At the M06-SX level, Ir7Al (Fm-3m, No. 225) shows a calculated energy band gap of 0.0 eV.
At the QSGW level, MgAl2GeO6 (P-3m1, No. 164) shows a calculated energy band gap of 4.0 eV.
Experiment gives Cr3Ir (Pm-3n) at ambient pressure a band gap of 0 eV (a metal, no gap). At the DFT-LDA level, Cr3Ir (Pm-3n) (at 15 GPa) shows a calculated energy band gap of 0.0 eV.
At the AM05 level, Au7Si (Fm-3m, No. 225) shows a calculated energy band gap of 0.0 eV.
According to WC, CdMg7S6Se2 (P3m1, No. 156) ((0001) in-plane biaxial strain of +3%) has a calculated energy band gap of 2.2 eV.
According to MS-B86bl, HgSnS (Cmcm, No. 63) (P = 0.5 GPa) has a calculated energy band gap of 0.0 eV.
At the HSE level, Cd2Hg2ZnSe5 (I-4m2) shows a calculated energy band gap of 0.8 eV.
At the HSE level, W3Ru4Ti (I4/mmm, No. 139) (with the lattice vectors of Nb3Ru4Ti) shows a calculated energy band gap of 0.0 eV.
At the HSE06+D3(BJ) level, ZrTiSe4 (P2/m, No. 10) ((001) in-plane biaxial strain of -3%) shows a calculated energy band gap of 0.0 eV.
At the r2SCAN+D3(BJ) level, C8H7ClO2Ru (P-1) (at 2 GPa) shows a calculated energy band gap of 2.8 eV.
According to PBE0, BClBrI (P2_1/m, No. 11) ((010) in-plane biaxial strain of +1%) has a calculated energy band gap of 5.3 eV.
At the mBEEF level, TlInCl6 (C2, No. 5) ((001) in-plane biaxial strain of -2.4%) shows a calculated energy band gap of 3.1 eV.
According to HSE, Na4GaCl5 (C2/m, No. 12) ((001) in-plane biaxial strain of +1%) has a calculated energy band gap of 4.7 eV.
At the WC level, Pt5GeP (P4/mmm, No. 123) shows a calculated energy band gap of 0.0 eV.
At the HSE level, CrAsSe4 (C2/m, No. 12) (up-up-down magnetic order) shows a calculated energy band gap of 0.0 eV.
According to DFT-LDA, Nb2MoReSe8 (P3m1) (on the lattice of Nb2MoReS8) has a calculated energy band gap of 0.0 eV.